{"compound": "O3≡Si• dangling bond near the SiO₂/Si₀.₇₅Ge₀.₂₅(110) interface, with the Si₀.₇₅Ge₀.₂₅ pseudomorphically strained to Si", "system": "4.3 Å into the amorphous SiO2 from interface 2, total charge 0, reaction: Si• + NH3 → Si-NH2 + H", "method": "r2SCAN + harmonic transition-state theory", "remark": "one path at one site in one model; the bonds that change differ from those named; an end point may not be fully relaxed; the products have a lower arrangement; only H's modes are counted; no tunnelling; not checked against measurements", "kinetic isotope effect on the reverse rate, hydrogen over deuterium (at 125 °C)": 1.2, "kinetic isotope effect on the reverse rate, hydrogen over deuterium (at 400 °C)": 1.3}